Calculated properties

Crystal & System & Theory & Remark & Result \\
\hline
formation of the CHI₂⁺/F⁻ ion pair in electron collisions with free CHFI₂ molecules & - & CCSD(T)//ωB97X-D3(BJ) & not checked against measurements & thermochemical reaction threshold ΔE(0 K) 8.78 eV \\
a free-standing (-101) film of 8 cation layers cut from monoclinic (P21/c) HfO2 & with 3 × (O added as a peroxide) on each face per 35 Å² cell & PBEsol on r²SCAN+rVV10 geometries & not checked against measurements & γ_surf (mean of both faces, relative to the crystal and free O2 at 0 K) 2.00 J/m2; relative energy (references: bulk monoclinic P21/c and free O₂, 0 K) 541.7 meV per cation; oxygen adsorption energy E_ads per adatom in the peroxo configuration, with respect to the clean film and O₂ (exothermic if negative) 0.365 eV; abs(E_vac(top face) − E_vac(bottom face)) 0.00 eV \\
EI fragmentation Pt(CO)₂(NH₃) + e⁻ → [CO]⁺ + Pt(CO)(NH₃) + 2e⁻ (gas phase) & - & r²SCAN-D4//ωB97X-D3(BJ) & not checked against measurements & thermochemical reaction threshold ΔE(0 K) 14.75 eV \\
nitrogen incorporated in place of oxygen in the amorphous InGaZnO₄ network & 3-fold O site, pre-defect bonds to In of 2.05/2.06/2.12 Å & HSE06 (relaxed in HSE06) & a learned potential made the glass; not checked against measurements, and a related check on crystals missed; one site in one model & E_c − ε(1−/0) 0.64 eV; ε(1−/0) − E_v 1.80 eV \\
tetragonal (P42/nmc) HfO2 with Si on 12.5% of the cation sites, with the dopants filling adjacent cation planes in turn, normal to the polar phase's c axis & stress-free, Hf28Si4O64 cell & r2SCAN meta-GGA & the same calculation in r2SCAN+rVV10 missed its lab check; the tetragonal cell is distorted, and is tetragonal only on average & energy relative to the antipolar Pbca phase -137.5 meV per formula unit \\
bare Ir(111) surface & C atom (bonded to 2 C and N, and to Ir of the surface) of intact adsorbed aniline, adsorption density 0.98 nm⁻² & RPBE ΔSCF on r²SCAN+rVV10 geometries & not checked against measurements & core-level C 1s binding-energy shift (relative to C bonded to N and 2 C in gaseous aniline, after adding the adsorbate-free surface's work function) -0.10 eV \\
corundum (Al₂O₃) & Alᵢ, charge +2, spin 1/2, about C3 symmetry, nucleus: Al with 3 O at 1.77 Å and 1 Al at 2.25 Å, with the most spin & r²SCAN on HSE06 geometries & this charge is never the stable one; the isotropic part lacks core polarization & ²⁷Al isotropic hyperfine coupling constant 1301 MHz; ²⁷Al anisotropic hyperfine constant b (A∥ = a + 2b) 48.2 MHz \\
180°-twisted heterobilayer of PtSe₂ atop HfS₂ with the stacking sequence AbC AcB & atomic planes listed from the bottom, A/B/C for anions, layers strained to share one in-plane unit cell & DFT-LDA & not checked against measurements & absolute VBM position (referenced to the vacuum above) -5.772 eV; conduction-band minimum (CBM) measured from the upper-surface vacuum level -5.392 eV \\